First-principles data

Formula, Symmetry, System, Method, Work function φ [eV]
Ni2SrP4, "I4/mmm, no. 139", "(110) face, ISPIN = 1", r²SCAN, 3.14
Pt3Nb, "I4/mmm, no. 139", (112) face, r²SCAN, 5.09
Al2GaZr, "I4/mmm, no. 139", (112) face, r²SCAN, 3.79
IrRe3Y2, "R-3m, no. 166", (10-17) face, r²SCAN, 3.48